Computed values

N on Si's site near the interface of pseudomorphic Si0.75Ge0.25 on Si(001), z = 0.3 Å into Si, with z = 0 at interface 1 / HISS (remark: one site in one model; shallow levels aren't counted) / stable charge state at the VBM of Si0.75Ge0.25 1 e / stable charge state at the CBM of Si0.75Ge0.25 -1 e
interstitial H near the interface of SiO2 on relaxed Si0.75Ge0.25(001), depth 0.2 Å in Si0.75Ge0.25 (interface 1), 2-fold Si coordination for q = +1, 1-fold for q = -1 / r2SCAN (remark: one site in one model; shallow levels aren't counted; its depth differs with its charge) / stable charge state at the VBM of Si0.75Ge0.25 1 e / stable charge state at the CBM of Si0.75Ge0.25 -1 e